First-principles data

[PBEsol on HSE06 geometries] alpha-Al2O3 (space group R-3c), interstitial O next to interstitial O, charge -1, spin 1/2, about C1 symmetry (remark: this charge is never the stable one): summed spin population Σρ(Al) = 0.00 electrons, summed spin population Σρ(O) = 1.00 electrons
[DD-PBE0 on HSE06 geometries] w-AlN, substitutional P impurity at the Al site, charge +1, spin 1/2, about Cs symmetry (remark: this charge is never the stable one): summed spin population Σρ(Al) = 0.22 electrons, summed spin population Σρ(N) = 0.41 electrons, summed spin population Σρ(P) = 0.37 electrons